First-principles data

HI on clean Ge(100)-p(2×2) with buckled dimers (coverage 0.78 per nm², reacted: split into I (on Ge) and H (on Ge), 1 I-H bond opened) was studied in r2SCAN+rVV10, where its shortest I_ads–Ge_surf bond distance equals 2.56 Å and its shortest H_ads–Ge_surf bond distance equals 1.54 Å.